Computed values

C18H16MnN5O4 [P-1] was studied in r²SCAN+rVV10 shifted to the HSE06 gap, where its refractive index at 589 nm (at 58° from a) equals 1.71, its refractive index at 589 nm (at 34° from b) equals 1.90 and its refractive index at 589 nm (at 42° from c) equals 2.09.